C on O's site next to Y on Al's site in alpha-Al2O3 (R-3c) (charge 0, spin 1, about C1 symmetry) was studied in DD-PBE0 on HSE06 geometries, where its net spin magnetization summed over all Al sites equals 0.12 electrons, its net spin magnetization summed over all C sites equals 1.49 electrons, its net spin magnetization summed over all O sites equals 0.31 electrons and its net spin magnetization summed over all Y sites equals 0.07 electrons.